Calculated properties

Q: What does r²SCAN on r²SCAN+rVV10 geometries give for an O atom (in a molecule with no bond to the surface; bonded to C and Si; one of 3 alike) of intact adsorbed Si(nPr)(OMe)3 on amorphous SiO$_{2}$ surface with Si-CH$_{3}$ species at an areal density of 4.1 nm⁻² (coverage 0.69 per nm²) (remark: one small patch, and a learned potential made the glass)?
A: The ground-state Bader charge of O is -1.38 e, the Bader charge on core-ionised O, counting the hole's positive charge is -0.77 e, the increase in the adsorbate's Bader electron population with the core hole (an overestimate of the charge transfer) is 0.04 and the highest minus lowest initial-state O 1s core-level shift (CLS) among like atoms is 0.12 eV.